Computed values

* Ga2TeSe2 [No. 109]: r2SCAN+rVV10 calculated direct band gap 2.15 eV, calculated Eg (with SOC) 1.85 eV
* Ca3Sn2O7 [No. 36]: r2SCAN calculated direct band gap 3.52 eV, calculated Eg (with SOC) 3.50 eV
* LiSn2BrCl4 [No. 12]: r2SCAN+rVV10 calculated direct band gap 2.95 eV, calculated Eg (with SOC) 2.84 eV
* ZnAlSbTe [No. 160]: r2SCAN+rVV10 calculated direct band gap 1.63 eV, calculated Eg (with SOC) 1.41 eV
* chromium tritelluride (CrTe3) [No. 14]: r2SCAN+rVV10 calculated direct band gap 0.50 eV, calculated Eg (with SOC) 0.44 eV; vs measured: CrTe3 (P21/c): band gap 0.9 eV (monolayer, film, approximate, MBE-grown)
* beta-NaFeO2-type zinc germanium dinitride: r2SCAN calculated direct band gap 2.30 eV; vs measured: band gap 3.3 eV (orthorhombic)
* TiV3O9 [Cc]: r2SCAN+U calculated direct band gap 0.54 eV
* Sr3Ga3SbSi2O14 [P321]: r2SCAN calculated direct band gap 4.50 eV, calculated Eg (with SOC) 4.38 eV
* delta-manganese(II) orthogermanate: r2SCAN+U calculated direct band gap 1.50 eV
* BaMnAsF [No. 129]: r2SCAN calculated direct band gap 1.34 eV
* stannite CZGeS [No. 121]: r2SCAN calculated direct band gap 0.78 eV; vs measured: band gap 2.25 eV (stannite, 300 K, direct)
* Rb3Sb2I6Br3 [No. 164]: r2SCAN+rVV10 calculated direct band gap 1.62 eV, calculated Eg (with SOC) 1.46 eV